Computed values

Calculations on amorphous As14Se86 with r²SCAN+rVV10 (remark: a learned potential made the glass) yield a harmonic specific heat at 500 K of 0.312 J/(g K) and a harmonic specific heat at 600 K of 0.314 J/(g K).
Calculations on amorphous Si48B27N25 at 2.576 g/cm³ with r²SCAN+rVV10 (remark: a learned potential made the glass) yield a harmonic specific heat at 100 K of 0.239 J/(g K), a harmonic specific heat at 150 K of 0.413 J/(g K), a harmonic specific heat at 200 K of 0.562 J/(g K), a harmonic specific heat at 250 K of 0.684 J/(g K), a harmonic specific heat at 300 K of 0.782 J/(g K) and a harmonic specific heat at 400 K of 0.923 J/(g K).
With r²SCAN+rVV10, we obtain for a-Se₇₄Te₂₀Ge₆ (remark: a learned potential made the glass) a harmonic specific heat at 500 K of 0.278 J/(g K) and a harmonic specific heat at 600 K of 0.279 J/(g K).
With r²SCAN+rVV10, we obtain for amorphous Si70Ca24B6 oxynitride with 16% N (remark: a learned potential made the glass) a harmonic specific heat at 500 K of 0.942 J/(g K) and a harmonic specific heat at 600 K of 1.00 J/(g K).